DFT results

## a-HfO2 (6.7 OH/nm²), reaction OH* + FC6H4NH2 → C6H5FN* + H2O, simulation cell cross-section 1.19 nm²
r²SCAN+rVV10 results
remark: one patch of a glass that a learned potential made
d_TS(H–O) of the bond formed in the reaction: 1.11 Å
d_TS(Hf–N) of the bond formed in the reaction: 2.29 Å
d_TS(N–H) of the bond cleaved in the reaction: 1.44 Å
lower bound on the magnitude of the imaginary vibrational frequency at the transition state: 363 cm⁻¹

## silanol-terminated SiO2(101) in the α-cristobalite structure, α_OH = 4.9 OH/nm² (single silanols only), reaction O-H* + Sb(OEt)3 → O-Sb(OEt)2* + EtOH (first ligand exchange), periodic surface cell, 1.63 nm²
r²SCAN+rVV10 results
transition-state interatomic distance of the H–O bond made in the reaction: 1.09 Å
transition-state interatomic distance of the Sb–O bond made in the reaction: 2.34 Å
TS bond length of the O–H bond that is cleaved: 1.36 Å
TS bond length of the Sb–O bond that is cleaved: 2.20 Å
lower bound on the magnitude of the imaginary frequency at the transition state: 271 cm⁻¹